DFT results

compound & symmetry & case & method & electron effective mass m* [m_0] \\
\hline
Sn$_3$GeSi$_2$N$_8$ & Pm & biaxially strained by +2% in the (001) plane, cell otherwise fixed & GGA-PBE & 0.20 \\
Ge$_2$ZrTiO$_6$ & P4mm & - & LDA & 0.44 \\